DFT results

Compound; Space group; Method; per-atom electron population of the occupied Zr(4d) states; Mean energy of the filled zirconium 4d states measured from the Fermi level [eV]; per-atom electron population of the occupied Al(3p) states; Mean energy of the filled aluminum 3p states measured from the Fermi level [eV]; per-atom electron population of the occupied Si(3p) states; Mean energy of the filled silicon 3p states measured from the Fermi level [eV]
Zr2AlSi; Amm2; DFT (r2SCAN); 3.2; -1.71; 2.3; -2.67; 3.0; -3.03